* SiH3N(CH3)2(ads) → SiH2N(CH3)2(ads) + H(ads) on TiSi2(111) (C54 phase, Si termination, Cl precoverage 10.3 nm⁻²), periodic surface cell of 1.36 square nanometres: RPBE//rev-vdW-DF2 (remark: the layer has a lower arrangement that the search missed; the surface itself rearranges; counts from the reactant's rearranged layer; the top may be too high, as its layer is in a higher form than the reactant's; may include a further rebuilding of the surface) apparent activation barrier, referenced to the gas-phase reactant 2.69 eV
* the reaction Ir(CH2CHCH2)3* → Ir(CH2CHCH2)2(CH2CHCH)* + H* on Ir(211) precovered with 7.7 NH per nm², 1.82 nm² cell: RPBE//rev-vdW-DF2 (remark: the layer rearranges into a higher form than its reference, and a lower one may exist) apparent activation barrier, referenced to the gas-phase reactant 2.14 eV, E_TS(covered) − E_TS(clean), both relative to the gas phase 4.83 eV
* the reaction Mo((CH3)3CN)2Cl2* → Mo(CH3C(CH2)(CH3)N)((CH3)3CN)Cl2* + H* on Mo(110) precovered with 3.4 C2H5 per nm², 1.75 nm² cell: RPBE//rev-vdW-DF2 apparent activation barrier, referenced to the gas-phase reactant 1.33 eV, E_TS(covered) − E_TS(clean), both relative to the gas phase 2.79 eV
* HCOOH* dissociation to COOH* + H* on CH2CHCH2/Ru(0001) with 2.9 CH2CHCH2 species/nm², periodic surface cell of 1.02 square nanometres: RPBE//rev-vdW-DF2 (remark: any barrier to entering the layer is left out) apparent activation barrier, referenced to the gas-phase reactant 0.91 eV
* the reaction Rh(CH2CHCHCH2)(Cp)* → Rh(CH2CHCHCH2)* + (Cp)* on Rh(100): rev-vdW-DF2 (remark: this method missed its lab check; it probably has a faster way to split) apparent activation barrier, referenced to the gas-phase reactant -3.30 eV
* the reaction Zr(N(CH3)2)3(Cp)* → Zr(cyclo[CCHCHCHCH])(N(CH3)2)3* + H* on Si-terminated ZrSi2(021) (axes c < a < b): RPBE//rev-vdW-DF2 apparent activation barrier, referenced to the gas-phase reactant 1.54 eV
* the reaction cyclo[CH2CH2CH2CH2CH2CH2]* → cyclo[CH2CH2CH2CH2CH2CH]* + H* on Al/Ru-terminated RuAl(110): RPBE//rev-vdW-DF2 apparent activation barrier, referenced to the gas-phase reactant 1.14 eV
* reaction Al(EtCp)Cl2* → AlCl2* + (EtCp)* on Al-terminated NiAl(100): r2SCAN+rVV10//rev-vdW-DF2 (remark: the same calculation in rev-vdW-DF2 missed its lab check) apparent activation barrier, referenced to the gas-phase reactant -3.43 eV
* Si2H6(ads) → SiH3SiH2(ads) + H(ads) on Mo3Si(110) (Si termination, F precoverage 17.7 nm⁻²), periodic surface cell of 1.35 square nanometres: rev-vdW-DF2 (remark: this method missed its lab check on clean surfaces' barriers; the surface itself rearranges; the layer rearranges into a higher form than its reference, and a lower one may exist) apparent activation barrier, referenced to the gas-phase reactant 2.32 eV
* reaction AlH2(acac)* → AlH2* + acac* on Al-terminated Ni2Al3(10-11), acac: acetylacetonate: RPBE//rev-vdW-DF2 (remark: the saddle has no imaginary mode on a rigid slab; the barrier may be far too high, as the path may not begin at the reactant's lowest pose) apparent activation barrier, referenced to the gas-phase reactant -0.56 eV
* reaction Cu(hfac)(cod)* → Cu(cod)* + hfac* on Al-terminated θ-CuAl2(001) precovered with 1.6 hfac per nm², 1.83 nm² cell, cod: 1,5-cyclooctadiene, hfac: hexafluoroacetylacetonate: RPBE//rev-vdW-DF2 (remark: the barrier may be far too high, as the path may not begin at the reactant's lowest pose; the surface itself rearranges; the layer rearranges into a higher form than its reference, and a lower one may exist) apparent activation barrier, referenced to the gas-phase reactant 1.20 eV
* SiHCl3* dissociation to SiCl3* and H* on NiSi(010) with mixed Ni/Si termination (indexed with b < a < c): RPBE//rev-vdW-DF2 (remark: the top lies below the separated reactants or products) apparent activation barrier, referenced to the gas-phase reactant 0.12 eV